With DFT-LDA, we obtain for a two-dimensional crystal of Bi2 Ge1 Te4 (two monolayers stacked with a 180° twist, tellurium above bismuth) an interlayer binding energy of the bilayer of 0.265 J m⁻². Calculations on a two-dimensional crystal of Te2 W1 (bilayer, 180° twist, Te above a hollow site) with rev-vdW-DF2 yield an a of 3.537 Å, a mean NN distance of 2.735 Å, a thickness t measured between outermost atomic centres of 10.92 Å and a spacing d between monolayer centers in the bilayer of 7.277 Å.